First-principles data

According to transition-state theory on r²SCAN+rVV10 (no better than guessing on published processes), the initial uptake of Mo(C6H6)2 after the inhibitor bis(dimethylamino)dimethylsilane (100 Pa; a full layer wherever it stays) on bare TiN(100) versus amorphous SiO2 with 4.1 OH per nm² (precursor at 10 Pa) (remark: this method missed its lab check on sticking probabilities; first steps on ideal surfaces, not a film's selectivity; one patch of a glass that a learned potential made; the slab has a lower form; this approach missed its lab check on selectivity; uptake on SiO2 is rough; uptake on TiN(100) is rough) has a log₁₀ of the uptake-rate ratio of TiN(100) to SiO2 at 150 °C of 5.9, a log₁₀ of the uptake-rate ratio of TiN(100) to SiO2 at 250 °C of 4.2 and a log₁₀ of the uptake-rate ratio of TiN(100) to SiO2 at 350 °C of 10.6.